{"formula": "orthorhombic AgYBaSe₃", "sg": "No. 63", "case": "Ba-on-Y antisite defect", "xc": "HSE06", "(0/-1) acceptor level above the valence band [eV]": 0.03, "(0/-1) acceptor level below the conduction band [eV]": 2.04}